Computed values

Cr + Bi system (two neutral atoms in free space), lowest electronic state found, unrestricted calculation | scalar-relativistic r²SCAN | S² expectation value at an internuclear distance of 2.2 Å: 5.05 | S² expectation value at an internuclear distance of 2.4 Å: 5.34
gas-phase reaction TiCp2Me2 + H2 → TiCp2HMe + CH4 | ωB97M-V (remark: not checked against measurements) | one-step activation enthalpy at 298 K relative to the separated reactants: 100.0 kJ/mol | activation Gibbs energy ΔG‡ at 298 K and 1 bar for a single step, with separated reactants as the zero of energy: 139 kJ/mol | activation Gibbs energy ΔG‡ at 500 K and 1 bar for a single step, with separated reactants as the zero of energy: 166 kJ/mol | activation Gibbs energy ΔG‡ at 700 K and 1 bar for a single step, with separated reactants as the zero of energy: 195 kJ/mol | entropy change from separated reactants to the transition state of one step (298 K, 1 bar): -130 J/(mol K)